Calculations on the In_Sc (q = 0) defect in ScPd5In4 (P4/mmm) (40-atom simulation cell, with respect to the elemental phases) with MACE-MPA-0 (machine-learned potential) yield a formation energy E_f of 0.9 eV. Calculations on the V_Ge (q = 0) defect in BaAuAgGe2 (I-4m2) (25-atom simulation cell, with respect to the elemental phases) with HSE06 (remark: doubtful: it includes the strain energy of another functional's geometry) yield a formation energy E_f of 1.0 eV. Calculations on the V_Fe (q = 0) defect (site 2 of 3) in Fe5Co6Si (Immm) (24-atom simulation cell, with respect to the elemental phases) with r2SCAN+rVV10 yield a formation energy E_f of 2.5 eV. With MACE-MPA-0 (machine-learned potential), we obtain for the Ba_Ga (q = 0) defect in Ba2GaAl4Si3 (P-4m2) (40-atom simulation cell, with respect to the elemental phases) a formation energy E_f of 2.6 eV. Calculations on a neutral Ru vacancy (14-fold site) in TiRu4NiAl2 (R-3m) (32-atom cell, from the pure elements) with PBEsol yield a formation energy E_f of 2.0 eV. Calculations on a neutral S vacancy (site 3 of 4) in Zn6S4SeTe (Cm) (36-atom cell, from the pure elements) with SevenNet-l3i5 (machine-learned potential) yield a formation energy E_f of 3.4 eV. Calculations on the V_Zr (q = 0) defect (site 1 of 5) in ScZr12Al3 (P4/mmm) (32-atom simulation cell, with respect to the elemental phases) with PBEsol yield a formation energy E_f of 2.2 eV. Calculations on a neutral Pb vacancy (next to 1 As and 5 I) in Pb4AsI5 (P-1) (30-atom cell, from the pure elements) with MACE-MPA-0 (machine-learned potential) yield a formation energy E_f of 1.3 eV. Calculations on a neutral Cr-on-As antisite in BaCuCrAs2 (I-4m2) (25-atom cell, from the pure elements) with PBEsol (remark: doubtful) yield a formation energy E_f of 3.6 eV. Calculations on the V_O (q = 0) defect (2-fold site) in BaZnCr2O8 (R-3) (36-atom simulation cell, with respect to the elemental phases) with PBEsol yield a formation energy E_f of 3.2 eV. Calculations on the V_Cu (q = 0) defect in CuMnSnSe4 (Imma) (28-atom simulation cell, with respect to the elemental phases) with MACE-MPA-0 (machine-learned potential) yield a formation energy E_f of 0.2 eV. Calculations on the V_Se (q = 0) defect (site 1 of 5) in ZrPt3Se5Te3 (P3m1) (36-atom simulation cell, with respect to the elemental phases) with HSE06 (remark: doubtful: it includes the strain energy of another functional's geometry) yield a formation energy E_f of 1.8 eV.